Calculations on the reaction SiMe(NMe2)3 → SiMe(NMe2)2* + NMe2* (SiMe(NMe2)3 = tris(dimethylamino)(methyl)silane) on a-Al2O3 (7.2 OH/nm²) (lateral cell area: 1.11 nm²) with r²SCAN+rVV10 (remark: one patch of a glass that a learned potential made; the slab has a lower form) yield a qB(reacting Al, TS) from Bader charge analysis of 2.58 e, a qB(reacting O, TS) from Bader charge analysis of -1.50 e, a qB(reacting Si, TS) from Bader charge analysis of 3.12 e and a qB(reacting N, TS) from Bader charge analysis of -1.33 e.
Calculations on the reaction AlHMe2 → AlMe2* + H* (AlHMe2 = hydridodimethylaluminium) on bare TiN(100) surface (lateral cell area: 1.16 nm²) with r²SCAN+rVV10 yield a qB(reacting Al, TS) from Bader charge analysis of 2.04 e and a qB(reacting H, TS) from Bader charge analysis of -0.50 e.
Calculations on the reaction O-H* + AlCl3 → O-AlCl2* + HCl on a-SiO2 (4.1 OH/nm²) (lateral cell area: 1.45 nm²) with r²SCAN+rVV10 (remark: one patch of a glass that a learned potential made; the slab has a lower form) yield a qB(reacting Al, TS) from Bader charge analysis of 2.53 e and a qB(reacting Cl, TS) from Bader charge analysis of -0.58 e.
Calculations on the reaction Cl* + AlMe2* → AlMe2Cl (ligand's removal by a reducing agent's fragment; following AlMe2Cl → AlMe2* + Cl*; the grafted Al is bonded to three Mo of the surface) on clean Mo(110) (1.12 nm² slab cell) with r²SCAN+rVV10 yield a net charge of the reacting Al atom from Bader analysis of the transition state of 1.98 e, a net charge of the reacting C atom from Bader analysis of the transition state of -0.76 e and a net charge of the reacting Cl atom from Bader analysis of the transition state of -0.77 e.
With r²SCAN+rVV10, we obtain for the reaction AlCl3 → AlCl2* + Cl* (dissociative adsorption) on bare Ru(0001) (1.01 nm² cell) a net charge of the reacting Al atom from Bader analysis of the transition state of 2.25 e and a net charge of the reacting Cl atom from Bader analysis of the transition state of -0.67 e.
Calculations on the etch step *NH + HCl(g) → Cl (on 1 Al) + *NH-H (HCl splitting its H-Cl bond; once the site has reacted with 1 HCl) on bare (10-10) surface of AlN (periodic slab with a lateral area of 0.93 nm²) with r²SCAN+rVV10 (remark: charges from the smooth valence density) yield a Bader charge QB (reacting Al, TS) of 2.41 e, a Bader charge QB (reacting N, TS) of -2.00 e, a Bader charge QB (reacting Cl, TS) of -0.51 e and a Bader charge QB (reacting H, TS) of 0.40 e.
With r²SCAN+rVV10, we obtain for the reaction Cl* + AlMe2* → AlMe2Cl (ligand's removal by a reducing agent's fragment; following AlMe2Cl → AlMe2* + Cl*; the grafted Al is bonded to three Ir of the surface) on clean Ir(111) (1.02 nm² slab cell) a net charge of the reacting Al atom from Bader analysis of the transition state of 2.27 e, a net charge of the reacting C atom from Bader analysis of the transition state of -0.39 e and a net charge of the reacting Cl atom from Bader analysis of the transition state of -0.51 e.
Calculations on the reaction Hf(NMe2)4 → C8H23HfN4* + H* (by C-H scission; Hf(NMe2)4 = tetrakis(dimethylamido)hafnium) at a full inhibitor layer of aniline (bound by aniline → C6H6N* + ½ H2; 4.3 per nm²), less one molecule per cell, on bare NiAl(110) (0.92 nm² cell) with r²SCAN+rVV10 yield a qB(reacting Al, TS) from Bader charge analysis of 1.63 e, a qB(reacting C, TS) from Bader charge analysis of 0.50 e and a qB(reacting H, TS) from Bader charge analysis of -0.27 e.
With r²SCAN+rVV10, we obtain for the reaction AlEt3 → AlEt2* + Et* (AlEt3 = triethylaluminium) at a full inhibitor layer of (dimethylamino)trimethylsilane (bound by SiMe3(NMe2) → SiC5H14N* + ½ H2; 2.0 per nm²), less one molecule per cell, on clean W(110) (lateral cell area: 1.48 nm²) a qB(reacting Al, TS) from Bader charge analysis of 1.94 e and a qB(reacting C, TS) from Bader charge analysis of -0.36 e.
With r²SCAN+rVV10, we obtain for the reaction O-AlMe(OiPr)* + H2O → O-Al(OH)(OiPr)* + CH4 (co-reactant's ligand exchange; following O-H* + AlMe2(OiPr) → O-AlMe(OiPr)* + CH4; the grafted Al is bonded to two O of the surface) on a-InGaZnO4 with 6.9 OH/nm² (1.16 nm² slab cell) (remark: one patch of a glass that a learned potential made) a net charge of the reacting Al atom from Bader analysis of the transition state of 2.57 e, a net charge of the reacting C atom from Bader analysis of the transition state of -0.60 e, a net charge of the reacting O atom from Bader analysis of the transition state of -1.31 e and a net charge of the reacting H atom from Bader analysis of the transition state of 0.52 e.
With r²SCAN+rVV10, we obtain for the ligand transfer F* + SiCl(CH3)3 → Cl* + SiF(CH3)3, which hands Cl to the added Al atom (originally bonded to 5 F) on α-AlF3(01-12) with one added AlF3 unit (1.92 nm² cell) a Bader charge of the reacting Al atom in the activated complex of 2.63 e, a Bader charge of the reacting F atom in the activated complex of -0.90 e, a Bader charge of the reacting Si atom in the activated complex of 2.93 e and a Bader charge of the reacting Cl atom in the activated complex of -0.76 e.